Simulation summary

indium gallium arsenide (In2GaAs3) (I-4m2, #119) was studied in r2SCAN, where its computed smallest direct gap equals 0.193 eV.